Formula & Space group & Case & Functional & Result \\
\hline
Y$_{3}$Al$_{2}$ & P4$_{2}$/mnm, No. 136 & - & r²SCAN & largest atomic magnetic moment 0.12 μ_B; magnetization 0.00 T; energy of the lowest non-ferromagnetic order relative to the ferromagnetic state -62 meV per magnetic atom \\
K2GeAs2 & Ibam & (100) surface & r2SCAN+rVV10 & specific surface energy 0.4 J m⁻² \\
Mn6RhPt & P4/mmm & (113) surface & r²SCAN & specific surface energy 1.8 J m⁻² \\
La$_{4}$Ru$_{3}$ & I-43d, No. 220 & - & r²SCAN & magnetic moment 0.0 μB/atom \\